{"formula": "Mn at the Σ11 (332)[1-10] symmetric tilt grain boundary in fcc Cu", "case": "one solute atom per 1.20 nm²", "xc": "r2SCAN meta-GGA", "remark": "this method missed its lab check", "minimum segregation energy over all sites, relative to a substitutional site in bulk Cu (negative if bound) [eV]": -0.25}
{"formula": "Al at the coincidence interface of Cu(111) with bcc Ta(110)", "case": "substituting for Cu 3.2 Å from the interface plane, one solute atom per 0.78 nm², matched at 14:10 surface cells, rotated by 10.2°, Ta strained by 3.1% and -2.7%", "xc": "r2SCAN meta-GGA", "remark": "not checked against measurements; an idealized interface, with no sites tried inside the Ta", "E_seg relative to a substitutional site in bulk Cu (negative if bound) [eV]": -0.07}